DFT results

Q: What does PBEsol give for InGa3N4 in P-4m2 (-1.2% biaxial strain in the (001) plane)?
A: The total energy per atom referenced to zero strain is 2.609 meV atom⁻¹ and the mean biaxial stress (tension positive) is -2.779 GPa.

Task: estimate the PBEsol result for MgGeFe₄O₈ in F4̄3m, #216 (nonmagnetic calculation) (remark: doubtful).
Answer: ΔE relative to the FM-initialized calculation 231.4 meV per Fe atom

Task: estimate the PBE result for Pd₂GeSi in Pmma, #51.
Answer: mean atomic volume 15 Å^3/atom

Q: What does PBEsol give for SnPb₄S₄Te in R3m, #160 (+1.5% strain applied along the [010] axis)?
A: The mean atomic volume is 27 Å^3/atom.